Simulation summary

Compound	Case	Functional	Remark	¹⁷O quadrupolar coupling constant C_Q [MHz]
amorphous In-Ga oxide (In:Ga = 2:1)	O atom (bonded to 3 In; 3.72 Å from the defect) at an O vacancy (charge +2; the missing O was bonded to 2 In and 2 Ga; nearest metals Ga at 2.3 Å, Ga at 2.3 Å, In at 2.4 Å, In at 2.4 Å and In at 3.6 Å)	LAK on r2SCAN geometries	such values missed their lab check; a learned potential made the glass	4.38
amorphous gallium zinc oxide with an atomic Ga:Zn ratio of 5:1	O atom (bonded to 2 Ga and 1 Zn at 1.83 to 1.95 Å), defect-free, quenched sample 7	HSE06 on r2SCAN geometries	such values missed their lab check; a learned potential made the glass	5.33